Ag₄Cl₃Br (I-42m)
functional: r2SCAN+D3(BJ)
ΔEf: -0.56 eV atom⁻¹

IrPdGeSi (Pmn2₁)
functional: PET-OMat-S (machine-learned potential)
ΔEf: -0.52 eV atom⁻¹

Nb₃W₅ (C2)
functional: HSE06
remark: doubtful: it includes the strain energy of another functional's geometry
ΔEf: -0.06 eV atom⁻¹

CsRbNaP (P6₃mc)
functional: AM05
ΔEf: -0.31 eV atom⁻¹

In₂BiS (R-3m)
functional: PBEsol
ΔEf: -0.15 eV atom⁻¹

Hg₅S₄Se (I-4)
functional: PBEsol
ΔEf: -0.20 eV atom⁻¹

ZnIn4N4S (R3m)
functional: PET-OMat-S (machine-learned potential)
ΔEf: -0.11 eV atom⁻¹

Pt₂IrCu₃ (P4/mmm)
functional: PBEsol
ΔEf: 0.03 eV atom⁻¹

Ru₂Ni₄Al₃Ge₃ (I4/mmm)
functional: LDA
remark: doubtful: it includes the strain energy of another functional's geometry
ΔEf: -0.45 eV atom⁻¹

MoW3C4 (Cm)
functional: r2SCAN
ΔEf: 0.31 eV atom⁻¹

SrAg₅ (F-43m)
functional: vdW-DF
ΔEf: -0.22 eV atom⁻¹

YPt₃Ga₄ (P4/mmm)
functional: LDA
remark: doubtful: it includes the strain energy of another functional's geometry
ΔEf: -0.79 eV atom⁻¹

Ba₂Mg₂SeS₃ (Pmm2)
functional: r2SCAN+D3(BJ)
ΔEf: -2.09 eV atom⁻¹

Zr₂HgN (Cmcm)
functional: vdW-DF3-opt1
ΔEf: -1.21 eV atom⁻¹

CaYCuSe₃ (Cmcm)
functional: vdW-DF-cx
remark: doubtful: it includes the strain energy of another functional's geometry
ΔEf: -1.62 eV atom⁻¹

Ta6CN2 (P-31m)
functional: SevenNet-0 (machine-learned potential)
ΔEf: -0.81 eV atom⁻¹

CrSi (P213)
functional: LDA
ΔEf: -0.33 eV atom⁻¹
expt.: formation enthalpy = -12.7 kcal/mol, or -0.275 eV/atom (298 K)

Ga₄AlN₅ (I-4)
functional: r2SCAN+D4
remark: doubtful: it includes the strain energy of another functional's geometry
ΔEf: -0.90 eV atom⁻¹

MgRhPtAl (F-43m)
functional: rVV10
ΔEf: -0.88 eV atom⁻¹

NbV₃W₂ (P3m1)
functional: PET-MAD-S 1.6 (machine-learned potential)
ΔEf: -0.05 eV atom⁻¹

SrMgAg₂Si₂ (P-3m1)
functional: LDA
ΔEf: -0.29 eV atom⁻¹

CdTiSeO6 (P312)
functional: PBEsol
ΔEf: -1.59 eV atom⁻¹

MnFe2 (Cmcm)
functional: r2SCAN
remark: doubtful: a missing or small moment may come from starting with too little spin, or none
ΔEf: 0.56 eV atom⁻¹

Pb₂GaNbO₆ (I4/m)
functional: MACE-MPA-0+D3(BJ) (machine-learned potential)
ΔEf: -2.02 eV atom⁻¹

Y4AsP2Se (P2/m)
functional: HSE06
ΔEf: -1.96 eV atom⁻¹

Zr₂WSi₆ (C222)
functional: PBEsol+SOC
remark: doubtful: it includes the strain energy of another functional's geometry
ΔEf: -0.56 eV atom⁻¹

Ti₃NbSi₂ (Cmmm)
functional: PBEsol
ΔEf: -0.61 eV atom⁻¹

YScIn₆ (P4/mmm)
functional: PBEsol
ΔEf: -0.37 eV atom⁻¹

KMg₄Sb₃ (R-3m)
functional: LDA
ΔEf: -0.48 eV atom⁻¹

ZrWO₄ (Cmmm)
functional: HSE06
remark: doubtful: it includes the strain energy of another functional's geometry
ΔEf: -2.43 eV atom⁻¹

Ca2LaP2 (R-3m)
functional: TM
remark: doubtful: it includes the strain energy of another functional's geometry
ΔEf: -1.13 eV atom⁻¹

Cd₄SO₃ (P-43m)
functional: HSE06
remark: doubtful: it includes the strain energy of another functional's geometry
ΔEf: -0.90 eV atom⁻¹